With rev-vdW-DF2, we obtain for the reaction Ru(C2H5)(Cp)* → Ru(Cp)* + C2H5* on Ru(10-11) (remark: this method puts whole depositions too far uphill) a reaction energy with each species adsorbed separately of -0.45 eV.